When a surface Ru atom (bonded to 2 H and 9 Ru, and to O of the adsorbate; level with the adsorbate-free surface's top heavy atom; one of 3 alike) beside reacted acetone (turned into C3H7O (with H from the slab, on Ru)) on Ru(0001), with a full layer of H in fcc hollows (coverage 0.99 per nm²) is calculated with r2SCAN ΔSCF on r2SCAN+rVV10 geometries (remark: other products may be lower), the Ru 3d5/2 binding energy (referenced to the Fermi level, calibrated to one measured line) is 280.00 eV, the binding energy offset of the ruthenium 3d5/2 photoemission peak from the substrate's own peak is 0.00 eV, the initial-state component of the Ru 3d5/2 binding energy shift with respect to the substrate line is 0.06 eV and the relaxation contribution to the Ru 3d5/2 chemical shift with respect to the substrate peak is -0.06 eV.
When a surface Ru atom (bonded to H, 6 Al and 4 Ru; level with the adsorbate-free surface's top heavy atom; one of 2 alike) beside reacted SiH4 (split into SiH2 (on Ru) and 2 × H (on Ru)) on bare RuAl(110) (coverage 1.00 per nm²) is calculated with r2SCAN ΔSCF on r2SCAN+rVV10 geometries (remark: its lab check passed, but had no case like this; its calibration, in a metal, may not carry over; other products may be lower), the Ru 3d5/2 binding energy (referenced to the Fermi level, calibrated to one measured line) is 278.66 eV.